First-principles data

Q: What does r²SCAN give for D022-MgAl₃ (space group I4/mmm)?
A: The spectral width of the hyperbolic regime is 0.00 eV and the mean interband ε″ (800–2500 nm) is 60.

Task: estimate the r²SCAN result for La₂Al₃ (space group Cmce).
Answer: nearest-neighbour Al–Al distance 2.70 angstrom and closest La–Al contact distance 3.27 angstrom